First-principles data

formula & symmetry & system & theory & remark & result \\
\hline
cubic BAs & F-43m & interstitial Sb, in the lowest form on its migration path & r2SCAN & not checked against measurements & relaxation volume at charge +1, Fermi level at the top of the valence band 40.1 Å³; relaxation volume ΔV$_{rel}$ of the +1 charge state, Fermi energy at the conduction band edge 39.0 Å³ \\
cubic Y$_2$O$_3$ & - & F-Ca pair (F$_{\mathrm{O}}$–Ca$_{\mathrm{Y}}$), most stable geometry for each charge state & HSEsol & not checked against measurements & relaxation volume at charge +1, Fermi level at the top of the valence band 3.7 Å³; relaxation volume ΔV$_{rel}$ of the +1 charge state, Fermi energy at the conduction band edge 8.0 Å³ \\
CuAu-type In$_{0.5}$Ga$_{0.5}$As & - & Pt interstitial, ordered phase of the alloy, lowest-energy point on the hopping path & HSE06 & a rival form or path lies close; not checked against measurements & relaxation volume in charge state 0 19.0 Å³ \\
diamond cubic Si & Fd$\bar{3}$m & Zn-Sb pair (Zn$_{\mathrm{Si}}$–Sb$_{\mathrm{Si}}$), most stable geometry for each charge state & HSE06 & - & relaxation volume in charge state 0 13.9 Å³; minimum dE_f/dε over defect orientations for biaxial tensile strain in the (001) plane, charge state 0 -125 meV/%; largest (most positive or least negative) strain derivative of the formation energy among defect orientations, (001) biaxial tension, q = 0 -97 meV/%; lowest slope of formation energy vs. tensile strain among defect orientations, uniaxial stress along [110], charge 0 -83 meV/%; dE_f/dε for uniaxial stress ∥ [110] (ε > 0 in tension, q = 0, max. over orientations) -22 meV/% \\